Q: What does r²SCAN give for the (001) surface of Zr3NbN3 (Cmcm) (6.9 Å film)?
A: The surface energy is 1.70 J/m².

Q: What does BEEF-vdW give for the RbSbO2 (001) surface (C2/c) (9.3 Å thin film) (remark: doubtful: it includes the strain energy of another functional's geometry)?
A: The surface energy is 0.27 J/m².

Task: estimate the r²SCAN result for NiAl2 (I4/mmm).
Answer: lattice constant a 3.997 Å, lattice constant c 11.19 Å, density 4.187 g/cm³, mean distance to the nearest neighbour 2.425 Å and shortest distance between two atoms 2.395 Å

Task: estimate the r²SCAN result for the Cs2IrFCl5 (100) surface (I4mm) (10.7 Å thin film).
Answer: net magnetic moment 0.11 μB per atom

Q: What does PBEsol give for the GdTlTe2 (11-20) surface (R-3m) (8.8 Å thin film)?
A: The surface energy is 0.51 J/m².

Q: What does r²SCAN give for the (10-10) surface of PdNiF6 (R-3) (7.1 Å film)?
A: The theoretical band gap is 0.00 eV.

Task: estimate the HSE06 result for a neutral Y-on-Ba antisite in Ba2YAg3Bi4 (P-4m2) (30-atom cell).
Answer: density of states within about 0.4 eV of the Fermi level 0.351 states/eV per atom

Q: What does PBEsol give for the (100) surface of Y2Sb (P4/nmm) (11.0 Å film)?
A: The work function is 3.33 eV.

Task: estimate the r²SCAN result for Ba2Sr2Au4As3P (C2).
Answer: density 7.942 g/cm³, mean distance to the nearest neighbour 2.805 Å, lattice constant a 6.325 Å, lattice constant b 15.61 Å, lattice constant c 6.326 Å and β of the conventional cell 90.50 °

Task: estimate the r2SCAN+rVV10 result for a neutral vacant Cu site (VCu) in Ba2Sr2Cu (P4/mmm) (calculated in a cell of 30 atoms).
Answer: density of states within about 0.4 eV of the Fermi level 1.111 states/eV per atom

Q: What does r²SCAN give for a Te atom occupying a Cu lattice site (TeCu) in alpha-copper gallium oxide (14.3% Te doping)?
A: The net spin moment of the cell is 1 μB and the largest spin moment on one atom is 0.186 μB.

Task: estimate the PBEsol result for the Mg3Y3PdCu2 (10-10) surface (P-62m) (6.4 Å thin film).
Answer: density of states within about 0.2 eV of the Fermi level 0.861 states/eV per atom

Task: estimate the PET-OMAD-S+D3(BJ) (machine-learned potential) result for AgPbI3 (Cmc21).
Answer: shear modulus (Hill average) 5.55 GPa, Young's modulus (Hill average) 15.12 GPa and Poisson's ratio (Hill average) 0.361

Q: What does HSE06 give for the (0001) surface of SrAg2S2 (P-3m1) (13.8 Å film)?
A: The theoretical smallest direct gap is 1.846 eV.

Task: estimate the M06-SX result for a Rh atom occupying a Re lattice site (RhRe) in ReSTe (F-43m) (substituted fraction x = 1/16).
Answer: theoretical widest gap near the Fermi level 0.717 eV and theoretical gap between filled and empty levels 0.717 eV

Task: estimate the LDA result for an As atom occupying a Te lattice site (AsTe) (next to 4 Hg) in Hg4Zn2Se3Te3 (Pm) (substituted fraction x = 1/6) (remark: doubtful).
Answer: net spin moment of the cell 0.210 μB and largest spin moment on one atom 0.027 μB

Task: estimate the r²SCAN result for the Ga2Ge2O7 (010) surface (C2/m) (8.5 Å thin film).
Answer: surface energy 0.94 J/m²

Task: estimate the PBEsol result for Co2PdNi (P-6m2).
Answer: bulk modulus 223 GPa

Task: estimate the SCAN+rVV10 result for a Cu atom occupying a Zn lattice site (CuZn) in MgHgZn2Se4 (I-42m) (substituted fraction x = 1/8) (remark: doubtful: it includes the strain energy of another functional's geometry).
Answer: substitution energy 1.71 eV

Q: What does HSE06 give for a slab cut parallel to the (001) plane of Ti4Nb2Mo (~12 Å thick ({11-20} of the parent hexagonal lattice))?
A: The work function is 3.88 eV.

Task: estimate the PBEsol+D3 result for the MgCd2Hg2S5 (100) surface (Imm2) (8.2 Å thin film).
Answer: theoretical smallest direct gap 1.493 eV

Task: estimate the PBEsol result for the Ti3Cu2O (001) surface (P4132) (5.0 Å thin film).
Answer: density of states within about 0.2 eV of the Fermi level 1.004 states/eV per atom

Task: estimate the HISS result for the Hf2PdAu3 (110) surface (P4mm) (4.9 Å thin film).
Answer: density of states within about 0.2 eV of the Fermi level 0.538 states/eV per atom

Q: What does HSE06 give for CoMg2In2 (P4/mmm)?
A: The formation energy is 0.22 eV per atom.